With PBEsol at r²SCAN's lattice, we obtain for B on Ga's site next to interstitial Li in wurtzite GaN (P63mc) (charge +1, Cs symmetry, local vibrational mode: the highest of 9) a harmonic frequency of 854 1/cm.

With transition-state theory on r²SCAN+rVV10, we obtain for the reaction O-H* + HfCp(NMe2)3 → O-Hf(C5H5)(NMe2)2* + HNMe2 (first ligand exchange) on a-InGaZnO₄ at a surface coverage of 6.9 OH/nm² (1.16 nm² cell) (remark: this method missed its lab check on barriers; a barrierless path may exist; a higher saddle may lie on the way; one patch of a glass that a learned potential made) a log10 of the rate constant (s⁻¹) for reaction from the adsorbed state at 100 °C of -4.3, a log10 of the rate constant (s⁻¹) for reaction from the adsorbed state at 200 °C of -1.0, a log10 of the rate constant (s⁻¹) for reaction from the adsorbed state at 300 °C of 1.1 and a log10 of the rate constant (s⁻¹) for reaction from the adsorbed state at 400 °C of 2.5.

With HSE06 ΔSCF on r²SCAN geometries, we obtain for an In atom (with a share of the trapped electrons; neighbours O at 2.16, 2.20 and 2.28 Å; nearest metal Ga at 2.83 Å; 2.54 Å from the defect) at interstitial H (charge -1; as a hydroxyl; nearest metals Ga at 2.4 Å, Ga at 2.5 Å, In at 2.5 Å, Ga at 3.3 Å and Ga at 3.5 Å) in amorphous oxide with a metal composition of In:Ga:Zn = 1:4:1 (remark: not checked against measurements; a learned potential made the glass; the structure isn't a minimum in HSE06; metals trap two of the electrons, and in HSE06 such forms are almost never as stable as charge +1; includes a lasting rearrangement of the glass; without the cell's charged background, about 0.2 eV higher per unit of positive charge) an In 3d XPS binding energy shift vs. the mean over In atoms in the defect-free film of -0.77 eV.

With HSE, we obtain for a Ga atom (bonded to 3 N at 1.95 to 2.00 Å; 1.9 Å from the defect's centre; 3.5 Å into the GaN from the interface at the Ga face (0001) of GaN) at an N vacancy (charge 0; spin moment 1 μB; 4.2 Å into the GaN from the interface at the Ga face (0001) of GaN) in a stack of coherently strained Al₀.₂₅Ga₀.₇₅N on GaN(0001) (remark: one small model of the interface; the alloy is an ordered stand-in) an IAO partial charge on Ga in the ground state of 0.62 e.

Calculations on an In atom (neighbours O at 2.02, 2.07, 2.28, 2.28, 2.32 and 2.56 Å; nearest metal In at 3.07 Å; 3.96 Å from the defect) at an O vacancy (charge +2; the missing O was bonded to 1 In and 3 Ga; nearest metals Ga at 1.8 Å, Ga at 2.3 Å, In at 2.8 Å, Ga at 3.2 Å and Ga at 3.5 Å) in amorphous indium-gallium oxide (1:2 In:Ga) with r²SCAN (remark: such values missed their lab check, which had only other elements; a learned potential made the glass) yield a ¹¹⁵In quadrupolar coupling constant C_Q of -415 MHz and a η_Q of 0.20.

With ωB97M-V/SMD//B3LYP-D4, we obtain for Si–H bond breaking in the silicon cluster model Si(SiH₃)₂(OH)–H by the OH⁻ anion and N(CH₃)₄⁺ cation in aqueous solution (3 further explicit waters, etchant at 1 mol/L, its parts already together, associative path) (remark: this method missed its lab check) a ΔE_elec of the reactant complex vs. separated reactants of -89.3 kJ/mol, an electronic energy of the first transition state (Si–O bond formation with hydrogen transfer) with respect to the isolated reactants of -30.6 kJ/mol, an electronic energy of INT1 (adduct) relative to the isolated reactants of -61.9 kJ/mol, a relative electronic energy of the second intermediate (bond cleaved, new group at the center, separated reactants set to zero) of -35.7 kJ/mol, a ΔE(TS3, H transfer) relative to isolated reactants of -32.0 kJ/mol and an electronic energy ΔE of the product complex referenced to the free reactants of -132.9 kJ/mol.

Calculations on an O atom (bonded to 1 Ga and 2 Zn; 3.34 Å from the defect) (the higher in coupling of 2 such) at interstitial H (charge +1; as a hydroxyl; nearest metals Zn at 2.4 Å, Ga at 2.5 Å, Zn at 2.6 Å, Zn at 2.6 Å and Zn at 2.8 Å) in amorphous gallium-zinc oxide (1:5 Ga:Zn) with LAK on r²SCAN geometries (remark: such values missed their lab check; a learned potential made the glass; includes a lasting rearrangement of the glass) yield a ¹⁷O quadrupolar coupling constant C_Q of 4.61 MHz.

Calculations on a pair made of Be substituting for Al and an interstitial H atom (Be_Al–Hᵢ) in 2H-aluminum nitride (charge -1, spin 1/2, about Cs symmetry, nucleus: N with 4 Al at 1.87 to 1.92 Å and 1 H at 2.14 Å, 2.14 Å from the atom with the most spin) with DD-PBE0 on HSE06 geometries (remark: this charge is never the stable one) yield an isotropic part of the nitrogen-14 hyperfine tensor of 11.0 MHz, a ¹⁴N anisotropic hyperfine constant b (A∥ = a + 2b) of 2.95 MHz, a ¹⁴N nuclear quadrupole coupling constant of 0.14 MHz and a spin density integrated over the atom's Voronoi cell of 0.052 electrons.

With rev-vdW-DF2, we obtain for the band of the torsion of OH bonded to Si (mixed with the Hf-C stretch of CH3 bonded to Hf; one mode per cell) at the reacting site after the step O-H* + Hf(MeCp)2Me(OMe) → O-Hf(MeCp)2Me* + MeOH on (101) surface of α-cristobalite SiO₂ with 4.9 Q³ silanols/nm² (1.6 nm² cell) (remark: such values missed their lab check in r2SCAN+rVV10; the product may have lower forms) a harmonic vibrational frequency of 474 1/cm.

With r²SCAN on HSE06 geometries, we obtain for Sr on Hf's site next to interstitial H in HfZrO4 (Pc) (polar orthorhombic phase, Hf and Zr in alternate (001) planes, charge 0, spin 1/2, about C1 symmetry, nucleus: O with 1 O at 2.08 Å, 2 Zr at 2.21 to 2.31 Å and 2 Hf at 2.23 to 2.24 Å, 2.08 Å from the atom with the most spin) (remark: this charge is never the stable one; in a test radical the isotropic part was over 25% off the all-electron value) a ¹⁷O Fermi contact term of -86.2 MHz and a uniaxial hyperfine constant b of the oxygen-17 nucleus (A∥ = a + 2b) of -58.4 MHz.

With GGA-PBEsol, we obtain for the band of the O-H stretch of hydrogen-bonded OH bonded to three La (one mode per cell) at the reacting site after the step O-H* + MoO2Cl2 → O-MoO2Cl* + HCl on hydroxylated hexagonal La2O3(0001), with 10.0 OH per nm² (1.2 nm² cell) (remark: such values missed their lab check in r2SCAN+rVV10; one of several forms of this termination; the product may have lower forms) a harmonic vibrational frequency of 3540 1/cm.

With rev-vdW-DF2, we obtain for cleavage of hydrogen from surface-bound CH₃, with CH₂ and H both staying adsorbed, on Mo₅Si₃(110) terminated by silicon (remark: the barrier may be too low, as DFT didn't follow the whole path) a C–H distance in the transition state, breaking bond of 1.88 Å, a magnitude of the TS imaginary frequency with the slab atoms held fixed of 757 1/cm, a net charge on the adsorbate at the saddle point (Bader partitioning) of -0.71 e and a change in forward activation energy on including zero-point energy of -0.13 eV.

With PBEsol on r²SCAN geometries, we obtain for Cd migration by the vacancy mechanism in NiSi2 (Fm-3m) (on Si's site, paired with a vacancy of Si, rich limits set by the pure elements or spontaneous vacancies, ignoring other compounds) (remark: the same calculation in r2SCAN missed its lab check; an upper bound; diffusion in real samples may be far faster) a Ni-rich activation energy for diffusion via equilibrium vacancies of 1.32 eV and a Si-rich activation energy for diffusion via equilibrium vacancies of 2.00 eV.

Calculations on the reaction SiHCl3* → SiHCl2* + Cl* on Si-terminated tetragonal MoSi2(112) precovered with 5.6 I per nm² (1.24 nm² cell) with harmonic transition-state theory on rev-vdW-DF2 (remark: this method missed its lab check on clean surfaces' barriers; the barrier may be too high, as the path starts above the reactants' lowest state; the surface itself rearranges; the layer rearranges into a higher form than its reference, and a lower one may exist; the search may have missed a lower arrangement of the layer) yield a log10 of the reactive sticking coefficient at 300 °C, neglecting site blocking by the layer of -16.5.

Calculations on a surface Ti atom (bonded to H and 10 Ti, and to O and C of the adsorbate; 0.1 Å above the adsorbate-free surface's top heavy atom) beside reacted acetylacetone (enol) (split into C5H7O (on Ti), O (on Ti) and H (on Ti)) on clean Ti(0001) surface (coverage 0.84 per nm²) with r²SCAN+rVV10 (remark: other products may be lower) yield a Ti-H bond distance of 2.15 Å, a minimum bond distance r_min(Ti–Ti) of 2.77 Å, a maximum bond distance r_max(Ti–Ti) of 3.80 Å, a Ti–O bond length to the adsorbate of 2.08 Å and a Ti–C bond length to the adsorbate of 2.14 Å.

With r²SCAN on HSE06 geometries, we obtain for a pair made of Al substituting for Si and F substituting for O (Al_Si–F_O) in zirconium silicate (I4₁/amd) (charge -1, spin 1/2, about Cs symmetry, nucleus: O with 1 Si at 1.61 Å and 2 Zr at 2.19 to 2.21 Å, 2.21 Å from the atom with the most spin, mean of 2 alike) (remark: in a test radical the isotropic part was over 25% off the all-electron value) a ¹⁷O Fermi contact term of 1.97 MHz and a uniaxial hyperfine constant b of the oxygen-17 nucleus (A∥ = a + 2b) of -1.09 MHz.

Calculations on Ag substituting for Zn (Ag_Zn) in wurtzite zinc oxide (P6₃mc) (charge -1, no free-carrier scattering, 1e20 defects/cm³, averaged over directions) with HSE06 (partly with r²SCAN force constants) + T-matrix and Boltzmann transport (remark: the same calculation in r2SCAN missed its lab check on dopants that give free carriers; the defect's scattering is probably a little low) yield a κ_L at 200 K of 43.2 W m-1 K-1, a κ_L at 400 K of 23.5 W m-1 K-1 and a κ_L at 600 K of 15.9 W m-1 K-1.

With r²SCAN+rVV10, we obtain for the etch step *AsH + HF(g) → F (on 1 In) + *AsH-H (HF splitting its H-F bond; once the site has reacted with 1 HF) on bare In0.5Ga0.5As(110) (1.46 nm² cell) (remark: the alloy is an ordered stand-in; the saddle covers only a later part of the step) a μ_⊥(TS) − μ_⊥(initial surface) per cell, positive toward the vacuum of 0.00 e Å.

Calculations on an In atom (bonded to 5 O; to 6 O without the defect; 2.61 Å from the defect) at two interstitial H from a split H2 (charge 0; as one H on metal and a hydroxyl; the metals nearest to either H are Zn at 1.8 Å, In at 2.0 Å, Zn at 2.5 Å, In at 2.6 Å and In at 2.6 Å) in amorphous indium-zinc oxide (2:1 In:Zn) with r²SCAN (remark: such values missed their lab check, which had only other elements; a learned potential made the glass) yield a ¹¹⁵In quadrupolar coupling constant C_Q of 220 MHz and a η_Q of 0.06.

Calculations on 2H-MoSe₂:Ru (P63/mmc, [Ru] = 6.7×10²⁰ cm⁻³, 4.17% of Mo sites) (bulk layered crystal, periodic array of neutral dopants, at the undoped r2SCAN+rVV10 lattice, site symmetry mm2, no spin-orbit coupling) with HSE06 on r²SCAN+rVV10 geometries (remark: not checked against measurements; another form is close in energy, and other methods may prefer it; the valence band edge is ill-defined) yield a theoretical average energy of the dopant-induced band in the gap above E_v of 0.27 eV, a theoretical bottom of the impurity band in the band gap, measured from the valence band maximum of 0.19 eV, a theoretical top of the impurity band in the band gap, measured from the valence band maximum of 0.33 eV, a filling fraction of the dopant-induced band in the gap of 100 %, a fraction of the in-gap impurity band localized on Ru of 14 % and a weight of the in-gap impurity band on the neighbors of Ru of 12 %.

Calculations on C dopant on the Ga sublattice at the As-core Lomer dislocation (pure edge) in gallium arsenide (F-43m) (Burgers vector 1/2⟨110⟩, line along ⟨110⟩, glide plane (001), core structure: 5/7 ring, one defect per 16.0 Å of line) with r²SCAN (remark: this method missed its lab check in Si; includes the potential of a charged line, which depends on the cell; the crystal between the cell's cores is strongly sheared) yield a binding energy to the dislocation (positive = attractive) at a Fermi level 0.24 eV above the VBM of 1.14 eV and a binding energy to the dislocation (positive = attractive) at a Fermi level 0.37 eV above the VBM of 1.14 eV.

With PBEsol ΔSCF on r²SCAN+rVV10 geometries, we obtain for an N atom (bonded to 3 H, and to Zr of the surface; donating an H bond to O) of intact adsorbed NH3 on bare monoclinic ZrO2(-111) (coverage 0.75 per nm²) (remark: not checked against measurements) a XPS chemical shift of N 1s vs. N bonded to 3 H in NH₃(g) of -0.10 eV.

With PBEsol on HSE06 geometries, we obtain for a pair made of F substituting for O and F substituting for O (F_O–F_O) in theta-alumina (C2/m) (charge +1, spin 1/2, on the O site with 3 Al at a mean 1.83 Å and the O site with 3 Al at a mean 1.79 Å, about C1 symmetry, nucleus: Al with 3 O at 1.75 to 1.80 Å and 1 F at 1.98 Å, 2.71 Å from the atom with the most spin) (remark: this charge is never the stable one) a quadrupole coupling constant C_Q(²⁷Al) of 17.0 MHz and a spin density integrated over the atom's Voronoi cell of 0.219 electrons.

Calculations on the P6₃mc phase of ZnO with 1.39% of its zinc atoms replaced by tantalum (5.9×10²⁰ cm⁻³) (periodic array of neutral dopants, at the undoped r2SCAN lattice, site symmetry 3m) with r²SCAN (remark: the same calculation in HSE06 missed its lab check; another form is close in energy, and other methods may prefer it) yield a relative shift in the optical (conductivity) effective mass caused by the spin–orbit interaction (undoped host, rigid-band model, matched electron concentration) of 0.0 %.